[HLE16] monoclinic AsSAt in P2₁/m, no. 11: mean electronic relative permittivity = 8.847, long-wavelength refractive index (mean over directions) = 2.974
[rev-vdW-DF2] trigonal titanium tungsten vanadium carbide TiWVC₃ in P3m1, no. 156, under biaxial strain of +0.5% in the (101̄0) plane: theoretical band gap = 0.00 eV
[PBEsol] tetragonal W-Pt compound W₂Pt in I4/mcm, no. 140 (remark: without LO-TO splitting): highest zone-center phonon = 281 cm-1
[LAK] CoAuSn4 in P4/mmm: formation energy = 0.19 eV/atom
[PBEsol] tetragonal lanthanum ruthenium rhodium boride LaRuRh₂B in P4/mmm, no. 123: bulk modulus = 190 GPa
[r2SCAN] Ta4Pt in Fmmm: volume = 17.4 Å³/atom
[r2SCAN+rVV10] tetragonal Pd-Cu-In-Sn compound Pd₂Cu₂InSn in I4mm, no. 107: volume = 16.4 Å³/atom
[HSE06] hexagonal cerium palladium arsenide CePdAs in P6₃/mmc, no. 194: magnetic moment = 0.34 μB/atom
[HSE06] cubic Cd₃GeN in Pm3̄m, no. 221, in the unit cell of Mg₃GeN (remark: without LO-TO splitting): highest zone-center phonon = 604 cm-1
[r2SCAN] tetragonal yttrium nickel platinum carbide Y₂NiPtC in P4/mmm, no. 123: formation energy = -0.78 eV/atom
[rVV10] trigonal Ge₃S₅Te in P31m, no. 157: volume = 22.0 Å³/atom
[r2SCAN] tetragonal copper(I) aluminate in I4̄2d, no. 122: formation energy = -2.08 eV/atom